Simulation summary

Zr3PdGa3 in C2/m by r2SCAN → imaginary part of the dielectric constant due to interband transitions at 3 eV 12, imaginary part of the dielectric constant due to interband transitions at 5 eV 9.1
C₁₀H₁₃ClN₆O₃ in P1̄ by r2SCAN+rVV10 shifted to the HSE06 gap → long-wavelength index of refraction 1.72, high-frequency dielectric constant ε∞ 2.96, refractive index at 589 nm 1.76, double refraction at long wavelengths 0.228, birefringence at 589 nm 0.266, Abbe number (νd) 28
(H3O)2ZrF6 in C2/c by r2SCAN → r2SCAN band gap without spin-orbit coupling 7.11 eV
Hf₆In₅Sb in Cmmm by r2SCAN → volume per atom 21.4 Å3/atom
Sr2Ag2Zn3 in C2/m by r2SCAN → CIE L* 86, color coordinate a* 2, b* value 3, C* value in CIELAB color space 3
AgNO₃ in R3m by r2SCAN → electron effective mass mn* (density of states) 1.2 m_0, effective density of states at the conduction band edge at room temperature 3.2e+19 cm⁻³, energy distance from the lowest conduction band to the next 3.20 eV, effective mass (holes) 2.5 m_0, hole density-of-states effective mass 6.6 m_0, effective valence band density of states (300 K) 4.3e+20 cm⁻³
BaRhZn₂Ga in P4/mmm by r2SCAN → resistivity × MFP, worst axis 28.8 ×10⁻¹⁶ Ω m²
BaCa₅Au₆ in P2/m by r2SCAN → CIE L* 68, color coordinate a* 17, b* value 8, C* value in CIELAB color space 19
Mg₁₄NiSn in Amm2 by r2SCAN → DOS at EF with SOC 0.35 per eV per atom
DyMn₂Si₂ in I4/mmm by r2SCAN → Bader volume averaged over Dy sites 15.7 Å3, Bader volume averaged over Mn sites 13.1 Å3, Bader volume averaged over Si sites 18.4 Å3
NbW₃(PO₄)₆ in P1 by r2SCAN+U → opposite-spin valence band edge below the VBM 2.67 eV, CBM offset between the two spin channels 0.42 eV
Ba₂SrSn₂O₇ in I4/mmm by HSE06 → theoretical bandgap 3.81 eV
Ca₆Pt₂In in Immm by r2SCAN → shear modulus of elasticity 19.1 GPa, E-modulus 49.0 GPa, Poisson's ratio σ 0.28, D_calc 4.76 g/cm3, bulk modulus under hydrostatic loading 37.8 GPa, universal anisotropy index A^U 0.08
NiIr₂Zn₃ in Cmmm by r2SCAN → Bader volume averaged over Ni sites 12.0 Å3, Bader volume averaged over Ir sites 17.8 Å3, Bader volume averaged over Zn sites 10.1 Å3
MgAgAu₁₄ in P4/mmm by r2SCAN → imaginary part of the dielectric constant due to interband transitions at 3 eV 8.6, imaginary part of the dielectric constant due to interband transitions at 5 eV 4.5
V₁₀Si₆N in P3̄1m by r2SCAN → bulk modulus K 214 GPa